We ran MGGAC on Sc5AsSe4 (Immm) and found that its density of states within about 0.2 eV of the Fermi energy is 0.486 states/eV per atom.
We ran HSE on neutral interstitial F in MgV$_{2}$O$_{2}$F$_{6}$ (#5) (33-atom cell) (remark: doubtful) and found that its computed maximum gap around the Fermi energy is 0.851 eV.